First-principles data

compound	symmetry	system	functional	result	observed
MoO3	#38	-	r2SCAN+rVV10	formation energy -2.06 eV per atom	MoO3 (molybdite, Pnma): formation enthalpy = -745.2 kJ/mol, or -1.931 eV/atom (298 K)
Ge2Mn4O18Ti3	#12	-	r2SCAN+U	shear modulus 84 GPa; Young's modulus 218 GPa	-
F5LiMnNa2	#46	-	HSE06, on the structure from r2SCAN+U, of the electrons alone, at long wavelengths	birefringence 0.008; refractive index 1.391	-
antiperovskite IK3O	-	temperature: 300	Boltzmann equation in PET-MAD, on a structure that the potential relaxed and DFT didn't	share of the lattice thermal conductivity that is tunnelling between modes at 300 K by the Boltzmann equation in a learned potential 13.00 %; share of the heat-carrying phonons' scattering that is by four-phonon collisions at 300 K by the Boltzmann equation in a learned potential 28.0 %; free path beyond which half of the heat is carried at 300 K by the Boltzmann equation in a learned potential 4.1 nm; lattice thermal conductivity along a at 300 K by the Boltzmann equation in a learned potential 0.90 W/(m K); lattice thermal conductivity along b at 300 K by the Boltzmann equation in a learned potential 0.90 W/(m K); lattice thermal conductivity along c at 300 K by the Boltzmann equation in a learned potential 0.90 W/(m K)	-
CoKNa2O8V2	#164	-	HSE06	calculated least direct gap 4.05 eV	-
Mn6MoO12	#148	-	r²SCAN	largest atomic moment 3.28 μB; magnetisation 0.00 T; lead of parallel spins over the best other order -6 meV per magnetic atom	-
Ge2SiY	#63	(170) surface plane	r2SCAN+rVV10	surface energy 1.20 J/m²	-
Sm2BeO4	Pna21	temperature: 300	Boltzmann equation in r2SCAN	mean width of the phonons, as a share of their frequency, at 300 K by the Boltzmann equation in r2SCAN 5.00 %; share of the lattice thermal conductivity that is tunnelling between modes at 300 K by the Boltzmann equation in r2SCAN 62.00 %	-
BiO4Y	#15	bands: hse06, direction: fastest, kelvin: 300, field: 300, length: 50	ensemble Monte Carlo (on r2SCAN's valleys corrected by HSE06)	maximum drift velocity of electrons 2.01 10⁷ cm/s; field at which electrons reach 90% of their maximum velocity 250 kV/cm; fall of the electrons' velocity between the field of its maximum and twice that field 18 %; drift velocity of electrons at 300 kV/cm 1.93 10⁷ cm/s; mean energy of electrons at 300 kV/cm 0.182 eV; mean velocity of electrons over their first 50 nm at 300 kV/cm 1.91 10⁷ cm/s	-
WTc4Si3	I4/mcm	-	r²SCAN	net magnetic moment 0.00 μB per atom	-
CaZn2Al2Ge2	P-3m1	-	r²SCAN	density 4.29 g/cm³; energy above competing phases 32 meV/atom; cohesive energy 3.17 eV/atom; states at Fermi level 0.12 per eV per atom	-
Mg2MnAu3Sb3	Imm2	-	r²SCAN	largest atomic moment 4.37 μB; magnetisation 0.00 T; size of the spin polarisation at Fermi level 0.00 %; lead of parallel spins over the best other order -10 meV per magnetic atom	-
TiTaRe2	R-3m	(11-26) surface	r²SCAN	surface energy 3.59 J/m²	-
La3Cu3Bi4	I-43d	temperature: 900, bands: hse06, carriers: holes, doping: 19	AMSET without the carriers' screening of phonons (r2SCAN's bands fitted to HSE06's, with spin-orbit coupling)	Seebeck coefficient with 10¹⁹ holes per cm³ at 900 K by AMSET -1 μV/K; peak power factor with holes at 900 K by AMSET 91.4 μW/(cm K²); peak power factor with holes at 900 K by AMSET along the best axis 91.4 μW/(cm K²); ratio of the best axis's peak power factor with holes at 900 K by AMSET to the worst axis's at that doping 1.0; peak figure of merit with holes at 900 K for an assumed lattice 1.68	-
Ag2CdSiTe3S	Cm	-	AMSET without the carriers' screening of phonons (r2SCAN's bands fitted to HSE06's, with spin-orbit coupling)	Seebeck coefficient with 10¹⁹ electrons per cm³ at 600 K by AMSET -175 μV/K; rate at which polar phonons scatter electrons in the pure crystal at 600 K 55.8 per ps; share of polar phonons in the pure crystal's scattering of electrons at 600 K 92 %; conductivity with 10¹⁹ electrons per cm³ at 600 K by AMSET 179 S/cm	-
Al6O19P4	#5	-	r²SCAN	density 2.63 g/cm³; energy above competing phases 40 meV/atom; cohesive energy 5.97 eV/atom	-
Ga2GeMgN4	#36	-	r²SCAN	bulk modulus 179 GPa	-
B2C2Mg	#64	-	r²SCAN	bulk modulus 165 GPa	-
NiPtS2	#47	temperature: 300, mass of: S, mass: 79.0	Boltzmann equation in PET-MAD, on a structure that the potential relaxed and DFT didn't, with S's mass set to 79	mean lattice thermal conductivity at 300 K by the Boltzmann equation in a learned potential, with one element's mass changed 31.42 W/(m K); lattice thermal conductivity in its best direction at 300 K by the Boltzmann equation in a learned potential, with one element's mass changed 38.06 W/(m K); lattice thermal conductivity in its worst direction at 300 K by the Boltzmann equation in a learned potential, with one element's mass changed 23.49 W/(m K); ratio of the best direction's lattice thermal conductivity to the worst's at 300 K by the Boltzmann equation in a learned potential, with one element's mass changed 1.62; mean lattice thermal conductivity with one isotope of each element at 300 K by the Boltzmann equation in a learned potential, with one element's mass changed 32.24 W/(m K); mean width of the phonons, as a share of their frequency, at 300 K by the Boltzmann equation in a learned potential, with one element's mass changed 0.42 %	-
ordered LiTa0.5Nb0.5O3	#146	-	HSE06	formation energy -2.73 eV per atom	-
CO7Sc8	#225	spin-orbit: if heavy	linear response in r2SCAN	electron-phonon coupling λ 0.60	-
B5CSc3	#189	-	r²SCAN	bulk modulus 208 GPa	-
Ge3Ir3Ta2V	#44	-	r2SCAN with the gap of HSE06, with independent particles	film's extinction coefficient k at 365 nm 2.33; film's refractive index n at 365 nm 4.00	-
BeGeN2	P-4m2	temperature: 300	r²SCAN	lattice thermal conductivity in its best direction at 300 K by the Boltzmann equation in r2SCAN 140.56 W/(m K); mean lattice thermal conductivity with one isotope of each element at 300 K by the Boltzmann equation in r2SCAN 160.56 W/(m K); share of the heat-carrying phonons' scattering that is by four-phonon collisions at 300 K by the Boltzmann equation in r2SCAN 1.6 %; free path beyond which half of the heat is carried at 300 K by the Boltzmann equation in r2SCAN 140.7 nm; lattice thermal conductivity along a at 300 K by the Boltzmann equation in r2SCAN 140.56 W/(m K); lattice thermal conductivity along b at 300 K by the Boltzmann equation in r2SCAN 140.56 W/(m K)	-
STe8	#5	(110) surface plane	r²SCAN	surface energy 0.09 J/m²	-
Cs2O4RbTa	#148	-	PBE0	net magnetic moment 0.00 μB per atom	-
CuAlSeS	I212121	-	r²SCAN	shear modulus 35 GPa; Young's modulus 90 GPa	-
Ca2Hf2O14Sn3Ti	#9	-	r²SCAN	net magnetic moment 0.00 μB per atom	-
Al2CaO4	#186	-	an optimally tuned hybrid	calculated band gap 5.63 eV	-
BaPtSrZn	#160	-	rev-vdW-DF2	net magnetic moment 0.00 μB per atom	-
AlCo3Fe2	#164	-	r²SCAN	net magnetic moment 1.67 μB per atom	-
CuTaMoO6	P21	-	r²SCAN	formation energy -2.15 eV per atom	-